| Compound | Symmetry | Case | Method | Remark | Surface energy σ [J/m²] |
|---|---|---|---|---|---|
| In2Al2AsSb3 | P3m1 | (11-20) surface, 4.4 Å film | LDA | doubtful: it includes the strain energy of another functional's geometry | 0.53 |
| Fe2LuSi2 | I4/mmm, tetragonal | (100) surface, 5.8 Å film | HSE06 | doubtful: it includes the strain energy of another functional's geometry | 1.26 |
| GaNi2Y | P63/mmc, hexagonal | (10-10) surface, 10.6 Å film | MACE-MPA-0 (machine-learned potential) | - | 1.68 |
| CuAsSe2 | Pna21 | (100) surface, 11.4 Å film | r2SCAN | doubtful: the cell's symmetry or starting geometry may have kept it from a lower structure | 0.18 |
| GaCuPdIr | F-43m, cubic | (110) surface, 10.6 Å film | r2SCAN | - | 1.77 |
| CaNi4Sn6 | I-42m | (100) surface, 10.1 Å film | LDA | doubtful: it includes the strain energy of another functional's geometry | 1.06 |
| Al2Th2C3 | Pnnm, orthorhombic | (010) surface, 5.8 Å film | optPBE-vdW | doubtful: it includes the strain energy of another functional's geometry | 1.99 |
| ZnCu3Ni4 | I4/mmm, tetragonal | (100) surface, 7.9 Å film | r2SCAN | - | 1.96 |
| Pd7Sc3 | C2/m, monoclinic | (100) surface, 21.1 Å film | PBEsol | - | 1.61 |
| AlIn2ScN4 | R3m, rhombohedral | (11-20) surface, 4.7 Å film | vdW-DF3-opt2 | doubtful: it includes the strain energy of another functional's geometry | 2.26 |
| Ni4YSb2 | P42/mnm, tetragonal | (100) surface, 7.4 Å film | HISS+SOC | doubtful: it includes the strain energy of another functional's geometry | 1.43 |
| VSr2N3 | C2/c, monoclinic | (001) surface, 18.3 Å film | PBEsol | - | 1.00 |
| LaSF | P-6m2, hexagonal | (11-20) surface, 8.2 Å film | SevenNet-0 (machine-learned potential) | - | 0.65 |
| Cd5Se2Te3 | Imm2, orthorhombic | (100) surface, 6.7 Å film | HSE06 | - | 0.28 |
| Pt2Ca | P63/mmc, hexagonal | (10-10) surface, 9.3 Å film | r²SCAN+SOC | doubtful: it includes the strain energy of another functional's geometry | 1.40 |
| Al5Fe2Ti | I4/mmm, tetragonal | (100) surface, 3.9 Å film | MACE-MPA-0 (machine-learned potential) | - | 1.73 |
| CuNi2Ti | P4/mmm, tetragonal | (110) surface, 8.6 Å film | HSE12 | doubtful: it includes the strain energy of another functional's geometry | 1.82 |
| Ba2HgSbBi | Cmc21, orthorhombic | (100) surface, 4.9 Å film | WC | doubtful: it includes the strain energy of another functional's geometry | 0.52 |
| Ni2PtMo | I-4m2, tetragonal | (100) surface, 3.6 Å film | r²SCAN+rVV10 | - | 3.00 |
| SrMg2As2 | P-3m1 | (10-11) surface, 13.5 Å film | HISS | doubtful: it includes the strain energy of another functional's geometry | 0.54 |
| SnAg5Au6 | C2/m, monoclinic | (010) surface, 4.4 Å film | HSE06 | doubtful: it includes the strain energy of another functional's geometry | 0.93 |
| RuYO4 | P21/c, monoclinic | (001) surface, 10.8 Å film | r2SCAN | - | 1.19 |
| Ga2WHf2 | P4/mbm, tetragonal | (100) surface, 13.8 Å film | r2SCAN | - | 2.61 |
| Ru6TaHf5 | Immm, orthorhombic | (001) surface, 6.8 Å film | r2SCAN | - | 2.37 |